Calculated properties

Compound	Symmetry	Case	Method	Remark	Result
TiHf2SiC4	#156	vanadium atom occupying a titanium lattice site, 1/4 substitution	r²SCAN	doubtful	total spin magnetic moment of the cell 0.250 μ_B; maximum spin magnetic moment on a single atom 0.023 μ_B
ReAgKBr3Cl3	#1	-	r2SCANh	doubtful	calculated energy band gap 2.29 eV
BeSrAsH	#129	neutral hydrogen vacancy, 32-site supercell, all Δμ = 0 relative to the elemental phases	r²SCAN	-	ΔEf 1.59 eV
SbSe2	C2/m	sheet, 4 layers	HSE06+D3	-	calculated minimum direct energy gap 1.608 eV
CuCo4Nb	#216	-	r²SCAN	-	cell length a 6.631 Å
Zr2TiGa2	P4/mbm	(101) surface, 5.0 Å film	r²SCAN	-	DOS within ~0.2 eV of EF 0.706 states/eV per atom; spin polarization P close to the Fermi level 2.35 %; maximum spin magnetic moment on a single atom 1.040 μ_B
AlN	F-43m	Cr substituting for Al, 1 in 27	PET-OMat-S (machine-learned potential)	-	substitution energy E_sub 3.17 eV
B2 CoAl	Pm-3m	-	MN15-L	-	DOS within ~0.4 eV of EF 0.425 states/eV per atom
YHBrI	#164	2D sheet, 3-layer slab	r2SCAN+D3(BJ)	-	calculated energy band gap 3.62 eV
PbSrSe2	#123	(110)-oriented surface, d_slab = 9.2 Å	HISS+SOC	-	CBM depth below vacuum 3.92 eV
Cu2Zn3	Fdd2	(100) surface, 8.7 Å film	optB88-vdW	-	work function Φ 4.47 eV
Pd4Pt2B	#70	iron atom occupying a palladium lattice site, 1/16 substitution	r²SCAN	-	DOS within ~0.4 eV of EF 0.737 states/eV per atom; spin polarization P close to the Fermi level -12.74 %; total spin magnetic moment of the cell 4.641 μ_B; maximum spin magnetic moment on a single atom 3.522 μ_B
AuCo4Zr	#216	platinum atom occupying a cobalt lattice site, 1/16 substitution	PET-OMat-S (machine-learned potential)	-	substitution energy E_sub -0.63 eV
Y2ScAu	Imm2	(010) surface, 7.6 Å film	LDA	-	DOS within ~0.2 eV of EF 1.806 states/eV per atom
Sn2NiSr	#11	-	AM05	-	DOS within ~0.4 eV of EF 0.504 states/eV per atom
In3Pd2	#164	niobium atom occupying a palladium lattice site, 1/12 substitution	r2SCAN+rVV10	-	DOS within ~0.4 eV of EF 0.350 states/eV per atom